SeS (C2)
functional: PBE0@PBE
calculated max. energy gap near E<sub>F</sub>: 2.392 eV
calculated energy of the lowest unoccupied state relative to the highest occupied state: 2.392 eV

TiNbB<sub>2</sub> (Amm2), Ta<sub>Ti</sub>, 1 in 7
functional: DFT (LDA)
D(E) averaged from about 0.4 eV below to about 0.4 eV above E<sub>F</sub>: 0.389 states/eV per atom

Co<sub>2</sub>C (Pnnm)
functional: DFT-PBE
remark: doubtful: it includes the strain energy of another functional's geometry
formation energy per atom: 0.12 eV atom⁻¹
expt.: formation enthalpy 16.7 kJ/mol, or 0.0577 eV/atom (298 K)

W<sub>2</sub>Mo<sub>2</sub>Se<sub>7</sub>Te (Pm)
functional: PBE+D3(BJ)
unit-cell edge length a: 6.707 angstrom
lattice parameter b: 3.307 angstrom
c-axis lattice parameter: 11.46 angstrom
density: 8.444 g/cc
⟨d<sub>NN</sub>⟩: 2.543 angstrom
conventional unit-cell parameter β: 106.4 degrees

HfZr<sub>2</sub>TiN<sub>4</sub> (P4/mmm), neutral Hf<sub>Ti</sub>, 32-atom cell
functional: DFT-r2SCAN
average outward breathing displacement of the defect's nearest neighbours: -0.011 angstrom
largest displacement of a host atom: 0.032 angstrom

GaAl7N8 (Pmm2), neutral Al vacancy (site 2 of 5), 32-atom cell
functional: DFT-PBEsol
average outward breathing displacement of the defect's nearest neighbours: 0.236 angstrom
largest displacement of a host atom: 0.241 angstrom

GaTa<sub>4</sub>Se<sub>8</sub>(001) surface (F-43m), 10.3 Å film
functional: DFT-PBEsol
work function: 4.51 eV

In<sub>3</sub>AlN<sub>4</sub>(11-20) surface (P3m1), 3.4 Å film
functional: PET-MAD-S 1.6 (machine-learned potential)
surface formation energy: 1.23 J m⁻²

WMoSi<sub>4</sub>(100) surface (C2/m), 8.1 Å film
functional: DFT-PBEsol
⟨d<sub>NN</sub>⟩: 2.547 angstrom
slab thickness between the outermost nuclei: 6.187 angstrom
smallest interatomic separation: 2.515 angstrom

GaAlO<sub>3</sub> (R3c)
functional: PBE+D3
formation energy per atom: -2.45 eV atom⁻¹

KZnP (P6<sub>3</sub>/mmc), neutral Zn<sub>i</sub>, under -1% of biaxial strain in the (0001) plane, 24-atom cell, from the pure elements
functional: PW91
remark: doubtful: it includes the strain energy of another functional's geometry
E<sub>f</sub>: 2.21 eV

TaWMo<sub>2</sub>P<sub>4</sub> (Amm2), neutral V<sub>Mo</sub> (site 2 of 2), 24-atom cell
functional: DFT-r2SCAN
D(E) averaged from about 0.4 eV below to about 0.4 eV above E<sub>F</sub>: 0.332 states/eV per atom